DFT results

[r2SCAN with HSE06 band edges] monoclinic InAl₂P₃ (space group Cc), v_P, 4a position with (x, y, z) = (0.14, 0.09, 0.39): unpaired electrons (charge +3) = 0.00, unpaired electrons (charge +1) = 0.00, unpaired electrons (charge 0) = 1, unpaired electrons (charge -1) = 0.00
[r2SCAN+U+rVV10] monoclinic NiRe₂O₈ (space group C2/m), (111̄) face, terminated by O over O and O: outer atoms move out from slab middle (O) = 0.07 Å
[r²SCAN] monoclinic Ba₂Pd(PO₄)₂ (space group C2/m), (001) face, terminated by O over O and Ba: surface energy = 0.36 J/m2
[HSE] baddeleyite-type HfO₂, N_O-Sc_Hf pair (remark: N_O–Sc_Hf(+3) has rearranged away from the named sites): binding energy (positive if they attract) (N_O(+4) + Sc_Hf(-1) → N_O–Sc_Hf(+3)) = 1.46 eV
[r2SCAN+rVV10 with HSE06 band edges] cubic Cd₄TeSe₃ (space group P4̄3m), v_Se, under the most favorable growth conditions for the defect (remark: further charges may be stable): formation energy with Fermi level at valence band top (charge +2) = -0.31 eV, formation energy with Fermi level at valence band top (charge +1) = 0.97 eV, formation energy with Fermi level at valence band top (charge 0) = 1.49 eV
[r2SCAN with HSE06 band edges] tetragonal Sr₂RhTaO₆ (space group I4/m), v_O, Wyckoff position 8h (0.22, 0.29, 0) (remark: further charges may be stable): unpaired electrons (charge +2) = 0.00, unpaired electrons (charge +1) = 1, unpaired electrons (charge 0) = 0.00
[r²SCAN] tetragonal AlTa₂O₆ (space group P4₂/mnm), (100) face, terminated by O over 2 O: tensile surface stress averaged over directions = 1.0 N/m
[r²SCAN] orthorhombic TlAgS (space group Pnma), (100) face, terminated by half a plane of Tl over S: tensile surface stress averaged over directions = 0.2 N/m
[HSE] rhombohedral TlSbTe₂ (space group R3̄m), (101̄1) face, terminated by half a plane of Tl over Te, from the bulk band edges: ionization energy = 4.34 eV
[r2SCAN+rVV10] tetragonal CaMnBi₂ (space group P4/nmm), dilute Al impurity (remark: it replaces Mn): heat of solution at saturation = 0.96 eV, change of volume = 2.0 Å³ per solute atom
[r²SCAN] rhombohedral B₁₃C₂ (space group R3̄m), (0001) face, terminated by 3 B over C: surface energy = 3.39 J/m2
[HSE] fergusonite LuNbO4 (space group C2/c), interstitial Lu: transition level above valence band (+3/+2) = 3.57 eV, transition level below conduction band (+3/+2) = 1.66 eV